Relaxed structures from a DFT study of Si on Ge's site next to interstitial H in Ge (Fd-3m)

They can include metastable forms and reference structures, such as a clean host or a free molecule. Learned potentials proposed many of the starting structures, and made any amorphous part.

A periodic cell (Ge255HSi, charge -1), relaxed in r2SCAN:
257
Lattice="-11.3521 11.3521 11.3521 11.3521 -11.3521 11.3521 11.3521 11.3521 -11.3521" pbc="T T T"
Ge 12.81 9.881 -9.88
Ge 8.526 8.513 -8.513
Ge 14.021 8.346 -8.345
Ge 7.102 7.094 -7.094
Ge 9.934 9.961 -7.103
Ge 7.09 12.775 -7.092
Si 12.473 6.798 -6.797
H 11.565 5.889 -5.889
Ge 8.533 5.682 -5.681
Ge 14.245 5.661 -5.661
Ge 5.68 8.515 -5.676
Ge 11.337 8.57 -5.661
Ge 8.508 11.357 -5.676
Ge 7.104 4.265 -4.265
Ge 12.8 4.254 -4.253
Ge 4.26 7.095 -4.257
Ge 9.929 7.125 -4.254
Ge 7.095 9.934 -4.251
Ge 4.254 12.775 -4.256
Ge 11.357 5.682 -2.857
Ge 2.836 2.832 -2.832
Ge 8.517 2.842 -2.841
Ge 14.184 2.824 -2.824
Ge 5.678 5.674 -2.838
Ge 2.839 8.514 -2.839
Ge 8.5 8.509 -2.824
Ge 14.188 8.513 -2.85
Ge 5.674 11.355 -2.839
Ge 2.836 14.193 -2.835
Ge 1.423 1.408 -1.408
Ge 7.097 1.422 -1.421
Ge 12.772 1.408 -1.407
Ge 18.448 1.418 -1.418
Ge 4.258 4.255 -1.419
Ge 9.941 4.265 -1.428
Ge 15.609 4.251 -1.419
Ge 1.42 7.095 -1.419
Ge 7.083 7.097 -1.408
Ge 12.769 7.094 -1.426
Ge 4.256 9.935 -1.418
Ge 9.927 9.934 -1.419
Ge 7.094 12.773 -1.418
Ge 4.258 15.614 -1.419
Ge 1.42 18.449 -1.412
Ge 2.825 -0.022 0.022
Ge 8.508 -0.002 0.003
Ge 14.19 -0.008 0.008
Ge 19.869 0 0
Ge 0.001 2.839 -0.003
Ge 5.673 2.833 0.003
Ge 11.349 2.838 -0.002
Ge 17.03 2.839 0.002
Ge 2.838 5.675 0
Ge 8.513 5.674 -0.002
Ge 14.19 5.676 -0.005
Ge 0.001 8.515 0
Ge 5.668 8.515 0.008
Ge 11.352 8.515 -0.005
Ge 2.838 11.355 0.001
Ge 8.515 11.355 0.002
Ge 5.676 14.193 0
Ge 2.858 17.042 0.004
Ge 0.013 19.887 0.004
Ge 7.083 -1.42 1.42
Ge 12.772 -1.425 1.425
Ge 18.454 -1.422 1.422
Ge -1.414 1.42 1.417
Ge 4.255 1.408 1.42
Ge 9.93 1.419 1.418
Ge 15.611 1.418 1.42
Ge 1.421 4.255 1.419
Ge 7.094 4.255 1.417
Ge 12.77 4.257 1.416
Ge -1.417 7.096 1.421
Ge 4.251 7.096 1.425
Ge 9.932 7.095 1.416
Ge 1.417 9.936 1.42
Ge 7.093 9.935 1.42
Ge 4.253 12.779 1.422
Ge 1.427 15.611 1.391
Ge 4.204 18.487 1.472
Ge 8.508 -2.837 2.837
Ge 14.191 -2.842 2.842
Ge 0.013 -0.003 2.817
Ge 11.351 0 2.838
Ge 17.031 -0.001 2.838
Ge -2.836 2.835 2.839
Ge 2.838 2.833 2.837
Ge 8.507 2.832 2.84
Ge 14.19 2.839 2.837
Ge 0.002 5.675 2.838
Ge 5.676 5.675 2.837
Ge 11.349 5.674 2.836
Ge -2.838 8.516 2.838
Ge 2.833 8.516 2.842
Ge 8.514 8.514 2.837
Ge 14.186 8.51 2.837
Ge 0 11.357 2.838
Ge 5.674 11.355 2.838
Ge 2.836 14.202 2.839
Ge -0.015 17.013 2.782
Ge 5.653 -0.022 2.85
Ge 4.204 -1.471 4.217
Ge -1.423 15.606 4.227
Ge 4.284 15.611 4.249
Ge 7.087 -4.255 4.256
Ge 12.771 -4.26 4.26
Ge 9.93 -1.419 4.255
Ge 15.611 -1.42 4.258
Ge 1.42 1.412 4.256
Ge 7.084 1.408 4.253
Ge 12.77 1.42 4.256
Ge -1.418 4.256 4.257
Ge 4.257 4.255 4.255
Ge 9.929 4.254 4.255
Ge 15.607 4.26 4.257
Ge -4.257 7.096 4.257
Ge 1.415 7.096 4.26
Ge 7.095 7.095 4.256
Ge 12.768 7.092 4.257
Ge -1.42 9.937 4.258
Ge 4.256 9.936 4.258
Ge 9.936 9.931 4.257
Ge 1.417 12.778 4.259
Ge 7.098 12.767 4.26
Ge 8.51 -5.673 5.673
Ge 14.192 -5.679 5.679
Ge 5.672 -2.817 5.663
Ge 11.35 -2.838 5.674
Ge 2.858 -0.003 5.663
Ge 8.514 0.003 5.675
Ge 14.19 0.001 5.675
Ge 0.002 2.835 5.673
Ge 5.679 2.839 5.675
Ge 11.353 2.84 5.676
Ge 17.024 2.843 5.677
Ge -2.836 5.677 5.675
Ge 2.838 5.675 5.674
Ge 8.516 5.677 5.676
Ge 14.19 5.679 5.677
Ge -5.676 8.515 5.677
Ge -0.003 8.516 5.679
Ge 5.676 8.515 5.675
Ge 11.354 8.514 5.677
Ge 8.518 11.349 5.677
Ge -2.839 11.355 5.679
Ge 2.838 11.357 5.676
Ge -5.674 14.19 5.679
Ge 0.005 14.21 5.671
Ge 5.68 14.185 5.676
Ge 7.095 -7.095 7.095
Ge 12.773 -7.098 7.099
Ge 9.931 -4.257 7.093
Ge 4.284 -4.249 7.094
Ge 1.427 -1.391 7.094
Ge 7.095 -1.417 7.09
Ge 12.771 -1.421 7.092
Ge -1.419 1.42 7.095
Ge 4.258 1.42 7.09
Ge 9.933 1.42 7.093
Ge -4.256 4.26 7.095
Ge 1.418 4.256 7.093
Ge 7.096 4.258 7.093
Ge 12.77 4.259 7.097
Ge -7.095 7.097 7.098
Ge -1.423 7.098 7.099
Ge 4.254 7.096 7.092
Ge 9.935 7.095 7.097
Ge -4.258 9.935 7.098
Ge 1.418 9.937 7.096
Ge 7.098 9.93 7.097
Ge -7.094 12.771 7.098
Ge -1.411 12.78 7.087
Ge 4.257 12.771 7.101
Ge 8.514 -8.513 8.514
Ge 5.68 -5.676 8.52
Ge 11.352 -5.675 8.512
Ge 8.511 -2.839 8.512
Ge -0.001 0.005 8.52
Ge 5.676 0 8.511
Ge 11.351 -0.003 8.51
Ge -2.838 2.839 8.514
Ge 2.836 2.835 8.512
Ge 8.514 2.839 8.513
Ge -5.674 5.677 8.514
Ge 0.001 5.677 8.512
Ge 5.672 5.676 8.51
Ge 11.355 5.679 8.518
Ge -8.514 8.515 8.519
Ge -2.845 8.512 8.521
Ge 2.838 8.516 8.514
Ge 8.516 8.513 8.517
Ge -5.679 11.35 8.52
Ge -0.003 11.355 8.515
Ge 5.678 11.351 8.513
Ge 9.935 -7.094 9.932
Ge 7.098 -4.26 9.938
Ge 4.253 -1.422 9.926
Ge 9.931 -1.422 9.93
Ge 1.415 1.423 9.938
Ge 7.094 1.418 9.932
Ge 12.767 1.414 9.93
Ge -1.419 4.26 9.932
Ge 4.254 4.256 9.93
Ge 9.933 4.257 9.932
Ge -4.268 7.1 9.944
Ge 1.418 7.096 9.933
Ge 7.09 7.092 9.93
Ge -7.097 9.932 9.945
Ge -1.422 9.935 9.933
Ge 4.259 9.933 9.935
Ge 9.938 9.935 9.933
Ge 5.674 -2.837 11.349
Ge 2.838 -0.001 11.349
Ge 8.515 -0.001 11.349
Ge 5.674 2.839 11.349
Ge 11.352 2.833 11.347
Ge -2.838 5.677 11.349
Ge 8.508 5.676 11.347
Ge 8.518 -5.676 11.355
Ge -0.001 2.843 11.355
Ge 2.838 5.677 11.352
Ge -5.699 8.502 11.374
Ge -0.002 8.515 11.352
Ge 5.678 8.515 11.354
Ge 9.934 7.103 12.743
Ge 7.098 -7.096 12.774
Ge 4.256 -4.258 12.769
Ge 1.417 -1.42 12.769
Ge 7.093 -1.42 12.769
Ge -1.421 1.423 12.774
Ge 4.256 1.418 12.769
Ge 9.927 1.419 12.771
Ge -4.257 4.262 12.77
Ge 1.419 4.26 12.773
Ge 7.095 4.251 12.771
Ge -1.422 7.097 12.771
Ge 4.259 7.094 12.772
Ge 5.676 -5.675 14.19
Ge 0.001 0.001 14.189
Ge 5.668 -0.008 14.19
Ge -2.842 2.84 14.192
Ge 2.839 2.839 14.19
Ge 8.5 2.824 14.196
Ge -5.68 5.69 14.17
Ge -0.002 5.678 14.19
Ge 5.68 5.676 14.19
Ge 4.251 -1.424 15.608
Ge 1.42 1.42 15.609
Ge 7.083 1.408 15.607
Ge -1.421 4.259 15.609
Ge 4.26 4.257 15.61
Ge 2.838 0 17.029
Ge 0 2.84 17.027
Ge 1.421 -1.419 18.45
Ge -1.417 1.42 18.447
Ge 0.001 0.003 19.866
